| crystal | space group | case | theory | remark | result |
|---|---|---|---|---|---|
| Fe₅As₄ | Imm2, No. 44 | - | HSE06 hybrid DFT | - | net spin moment 1.52 μB/atom |
| HfZr₂MoC₄(010) surface | C2/m, No. 12 | 4.8 Å thick layer | r2SCAN meta-GGA | - | DOS within ~0.2 eV of EF 0.372 states/eV per atom |
| Ba₂Cd | I4/mmm, No. 139 | Sn_Cd center, substituted fraction x = 1/9 | r2SCAN meta-GGA | - | a 4.294 Å; lattice parameter c 15.47 Å; mean dopant-site bond length (CN = 8) 3.585 Å; relative change in volume per atom 0.414 % |
| TiHfTaSe₆ | P3m1, No. 156 | V_Se⁰ center (site 2 of 6), supercell size: 36 atoms | rVV10 | - | DOS within ~0.4 eV of EF 0.497 states/eV per atom |
| MgPd₂Ag₆ | C2/m, No. 12 | - | DFT (PBEsol) | without LO-TO splitting | highest-frequency Γ mode without LO–TO splitting 248 1/cm |
| β-bismuth(I) iodide | - | Se_I center (site 2 of 2), substituted fraction x = 1/12 | rev-vdW-DF2 | doubtful | substitution energy E_sub 0.95 eV |
| MgAgCu | P4/nmm | Au substituting for Cu, 1 in 8 | HSE06 hybrid DFT | - | DOS within ~0.4 eV of EF 0.255 states/eV per atom |
| CaZr₅N₆ | - | (010) thin film, t_film ≈ 15 Å, surface ∥ parent {110}_cubic, outermost N → C | HSE06 hybrid DFT | - | calculated band gap 0.00 eV |
| Co₂Pt₃NiCu₂ | P-1, No. 2 | - | HSE06 hybrid DFT | - | calculated band gap 0.00 eV |
| Ba3Mg2Al7 | C2/m | Cd substituting for Mg, 1 in 6 | r2SCAN meta-GGA | - | a 10.39 Å; b 5.996 Å; lattice parameter c 10.15 Å; mean dopant-site bond length (CN = 6) 2.927 Å; relative change in volume per atom -0.164 % |
| ordered Cd₀.₅Hg₀.₅S(100) surface | Pna2₁, No. 33 | 3.6 Å thick layer | r2SCAN meta-GGA | - | surface energy γ 0.26 J/m^2 |
| VTe4 | P4/mcc | (100) surface, 6.4 Å film | HSE06 hybrid DFT | - | work function φ 4.94 eV |
| BiSb₂Au₃F₁₈ | Immm, No. 71 | - | DFT (PBEsol) | doubtful: the cell and its end members may not have kept one structure | enthalpy of mixing ΔH_mix from the Fm-3m end members SbAuF₆ and BiAuF₆ -22.76 meV atom⁻¹ |
| MgTi₄InN₂ | P-6m2, No. 187 | O_N center, substituted fraction x = 1/8 | r2SCAN meta-GGA | - | a 3.061 Å; lattice parameter c 14.25 Å; mean dopant-site bond length (CN = 6) 2.119 Å; relative change in volume per atom -0.370 % |
| Mg₂NiSi(10-10) surface | P6₃/mmc, No. 194 | 10.6 Å thick layer | DFT-LDA | doubtful: it includes the strain energy of another functional's geometry | surface energy γ 1.56 J/m^2 |
| InSbO₃ | R3m, No. 160 | Pb_Sb center, substituted fraction x = 1/7 | DFT (PBEsol) | - | substitution energy E_sub 2.04 eV |